* ZnBeO2 (space group Pna21): evGW0 from r²SCAN evGW0 direct band gap 6.05 eV